Computed values

| crystal | system | functional | remark | photoluminescence linewidth at room temperature for recombination of a conduction-band electron with the defect in charge state 0 [eV] |
|---|---|---|---|---|
| 4H-AlN | Mg at the Al position, on the 2a site, fractional coordinates 0, 0, 0 | r²SCAN with HSE06 band edges | further charges may be stable | 0.55 |